Computed values

crystal; space group; case; functional; remark; ω_max(Γ) [1/cm]
Zr4RuPd; P4/mmm; -; PET-OMat-S (machine-learned potential); without LO-TO splitting; 224
C14H10N2; P21/c; at 0.5 GPa; rVV10; "doubtful: the cell may not be fully relaxed; without LO-TO splitting"; 3456
CH3N3O2S; P-1, no. 2; at 0.5 GPa; r²SCAN+D3(BJ); without LO-TO splitting; 3184
Tl3AsTe3; R3m; -; PET-OMAD-S (machine-learned potential); without LO-TO splitting; 184
C13H12N2O2; P-1; at 3 GPa; r²SCAN+D3(BJ); without LO-TO splitting; 3242
SrCu2BiF8; P-1, no. 2; -; SevenNet-l3i5 (machine-learned potential); without LO-TO splitting; 390
YSc2ZnN; P4/mmm, no. 123; -; PBEsol+U+D3(BJ); without LO-TO splitting; 484
C10H6B2F4N4; C2/m, no. 12; at 6 GPa; rVV10; without LO-TO splitting; 3445
Ga2TeS; R3m, no. 160; -; PET-MAD-S 1.6+D3(BJ) (machine-learned potential); without LO-TO splitting; 312
MgZnSe2; P-6m2, no. 187; +3% uniaxial strain along [0001], other dimensions held; GGA-PBEsol; without LO-TO splitting; 322
CaZrN2; R-3m; on the lattice of SrZrN2; r²SCAN; without LO-TO splitting; 558
Co2NiAl3; P3m1, no. 156; -; EAM (force field); without LO-TO splitting; 308
C3H6N6O5; P21/c, no. 14; at 3 GPa; rVV10; without LO-TO splitting; 3470
Sn2BiAsSe5; Cmc21, no. 36; -; PET-OMAD-S (machine-learned potential); without LO-TO splitting; 194
Nb6NiBi2; P-62m, no. 189; -; PET-OMat-S (machine-learned potential); without LO-TO splitting; 246
Be2Zn2STe3; R3m, no. 160; -; GGA-PBEsol; without LO-TO splitting; 577
CdNi5; Cmmm, no. 65; -; GGA-PBEsol; without LO-TO splitting; 272
ZnPd2In; P4/mmm, no. 123; -; GGA-PBEsol; without LO-TO splitting; 189
VTaCSe2; P3m1, no. 156; -; rVV10; without LO-TO splitting; 559
Mg3CoAu2; P4/mmm, no. 123; -; GGA-PBEsol; without LO-TO splitting; 309
BaLa2N2; I4/mmm, no. 139; -; PET-MAD-S 1.6 (machine-learned potential); without LO-TO splitting; 420
rock-salt YSe; Fm-3m; at 4.5 GPa; SevenNet-0 (machine-learned potential); without LO-TO splitting; 196
TiTaIrNi5; Pmm2, no. 25; -; PET-OMat-S (machine-learned potential); without LO-TO splitting; 263
Hf2TaSi2; P4/mbm, no. 127; -; PET-OMat-S (machine-learned potential); without LO-TO splitting; 444